Computed values

tetragonal Co3Fe2Mn(001) [P4/mmm] was studied in r2SCAN, where its adsorption energy of H2O by r2SCAN equals -0.58 eV, its adsorption energy of NH3 by r2SCAN equals -0.82 eV and its adsorption energy of H2O less that of NH3 by r2SCAN equals 0.249 eV.